Calculated properties

gas-phase dissociative ionization e⁻ + ScCl2(SMe) → ScCl(SMe) + Cl⁺ + 2 e⁻ by CCSD(T)//ωB97X-D3(BJ) (remark: not checked against measurements) → thermochemical threshold energy at 0 K 18.48 eV
the gas-phase dissociative electron attachment e⁻ + GaHCl2 → GaCl2 + H⁻ by PBE0-D3(BJ)//ωB97X-D3(BJ) (remark: not checked against measurements) → thermochemical threshold energy at 0 K 2.55 eV